When an Al-for-Ga substitution neighboring a Ga vacancy in α-GaN (charge -2, spin 1/2, about C1 symmetry, nucleus: Ga with 4 N at 1.92 to 1.96 Å, 1.92 Å from the atom with the most spin) is calculated with HSE06, the quadrupole coupling eQVzz/h of ⁶⁹Ga is 14.3 MHz, the field-gradient asymmetry η is 0.23, the net spin on the atom (in its Voronoi cell) is -0.005 electrons, the net s spin on the atom (in its PAW sphere) is -0.006 electrons, the net p spin on the atom (in its PAW sphere) is -0.011 electrons and the net d spin on the atom (in its PAW sphere) is 0.009 electrons.